Computed values

Compound	Space group	System	Functional	Calculated energy of the lowest unoccupied state relative to the highest occupied state [eV]
Al2B3N4P	Cm	neutral N vacancy (next to 2 B), 30-atom cell	HSE06 hybrid DFT	0.000